Computed values

NbZrO4F (space group P222_1), Cl(O) center (next to 1 Nb), substituted fraction x = 1/16 by optPBE-vdW (remark: doubtful: it includes the strain energy of another functional's geometry) → substitution energy 2.6 eV
Sc-Rh-Ga compound Sc2RhGa3 (space group P6_3/mmc), Zn(Ga) center, substituted fraction x = 1/18 by PBEsol → substitution energy 0.3 eV
Ba2La2ZnW2O12 (space group R-3), Nb substituting for W, 1 in 4 by r2SCAN → substitution energy 0.7 eV
Ca4N2ClI (space group R-3m), As substituting for N, 1 in 8 by PBEsol → substitution energy 0.8 eV
LuWO4Cl (space group P-1), F substituting for Cl, 1 in 4 by r2SCAN (remark: doubtful: it includes the strain energy of another functional's geometry) → substitution energy -2.1 eV
MgCd2ZnO4 (space group C2/m), Cu substituting for Cd, 1 in 8 by r²SCAN+D3(BJ)-ATM → substitution energy 1.6 eV
NbI5 (space group P21/c), S substituting for I (site 2 of 5), 1 in 20 by SevenNet-0+D3(BJ) (machine-learned potential) → substitution energy 0.5 eV
Sc5BiTe4 (space group C2/m), S substituting for Te (site 1 of 2), 1 in 12 by r²SCAN+SOC (remark: doubtful: it includes the strain energy of another functional's geometry) → substitution energy -2.0 eV
Nb4MoCN4 (space group P3m1), V substituting for Nb (site 2 of 4), 1 in 16 by HSE06 → substitution energy 0.3 eV
Nb6TaC3N4 (space group Cm), Cl(N) center (site 4 of 4), substituted fraction x = 1/12 by SevenNet-0 (machine-learned potential) → substitution energy 2.0 eV
CrMnPd6 (space group P4/mmm), Cu substituting for Mn, 1 in 4 by r²SCAN+rVV10 → substitution energy 1.3 eV
Zn4Hg2S3Se3 (space group P3m1), Cd(Hg) center (site 2 of 2), substituted fraction x = 1/8 by HSE06 → substitution energy -1.0 eV
MnNaSi2O6 (space group C2/c), Ni(Mn) center, substituted fraction x = 1/4 by r²SCAN+rVV10 (remark: doubtful: it includes the strain energy of another functional's geometry) → substitution energy 2.5 eV
magnesium aluminium oxide spinel, Y(Mg) center, substituted fraction x = 1/8 by LDA → substitution energy 2.1 eV
SrIn2P2 (space group R-3m), Sn substituting for P, 1 in 14 by r2SCAN (remark: doubtful) → substitution energy 1.7 eV
CuLi2AsS4 (space group I-42m), Cd(Li) center, substituted fraction x = 1/8 by r²SCAN+rVV10 → substitution energy 1.9 eV
BeZn3Te4 (beryllium zinc telluride) (space group I-42m), As(Te) center, substituted fraction x = 1/16 by HSE06 (remark: doubtful: it includes the strain energy of another functional's geometry) → substitution energy 1.7 eV
Y2PdAu3Ga4 (space group C222), Li substituting for Ga (site 2 of 3), 1 in 12 by r2SCAN → substitution energy 0.0 eV
Al2Co2RhIrTi2 (space group P-4m2), Cu(Co) center (site 1 of 2), substituted fraction x = 1/8 by r2SCAN (remark: doubtful) → substitution energy 0.7 eV
GeBi2Te4 (space group R-3m), Ca(Bi) center, substituted fraction x = 1/8 by rVV10 → substitution energy -2.1 eV
T′-lanthanum copper oxide, W(La) center, substituted fraction x = 1/10 by HSE06 → substitution energy 4.4 eV
Y2HfN3 (yttrium hafnium nitride) (space group P-3m1), Ta(Hf) center, substituted fraction x = 1/4 by r²SCAN+SOC → substitution energy 1.9 eV
Ge2Sb2SeTe4 (space group Cm), Cd(Sb) center (next to 2 Se and 4 Te), substituted fraction x = 1/8 by MACE-MPA-0 (machine-learned potential) → substitution energy -0.4 eV
Pb2ZrNbO6 (lead zirconium niobium oxide) (space group R3m), Ga(Pb) center (site 1 of 2), substituted fraction x = 1/8 by r²SCAN+SOC (remark: doubtful: it includes the strain energy of another functional's geometry) → substitution energy -0.7 eV
K2SrZn2S4 (space group C2/m), O substituting for S (3-fold site), 1 in 24 by HSE06 → substitution energy -0.3 eV
Ca-Au-Cu compound Ca2AuCu (space group P4/mmm), Zn(Cu) center, substituted fraction x = 1/8 by SevenNet-l3i5 (machine-learned potential) → substitution energy -0.4 eV
TaWS2Se2 (space group P3m1), Sb substituting for W, 1 in 4 by TPSS (remark: doubtful: it includes the strain energy of another functional's geometry) → substitution energy 3.9 eV
β-KP2BiSe6, Sn(Bi) center, substituted fraction x = 1/4 by PBEsol → substitution energy 0.6 eV
magnesium orthovanadate (space group R-3m), H(O) center (3-fold site), substituted fraction x = 1/32 by r2SCAN → substitution energy 4.5 eV
Sc-In-Ga compound Sc6InGa (space group P4/mmm), Li(Ga) center, substituted fraction x = 1/4 by HSE06 (remark: doubtful: it includes the strain energy of another functional's geometry) → substitution energy 2.2 eV
CaF2-type cobalt disilicide, Re(Si) center, substituted fraction x = 1/16 by SCAN+rVV10 (remark: doubtful: it includes the strain energy of another functional's geometry) → substitution energy 0.6 eV
SrRh6Sb3As (space group P-6m2), Pt substituting for Rh (11-fold site), 1 in 18 by HSE06 → substitution energy 0.5 eV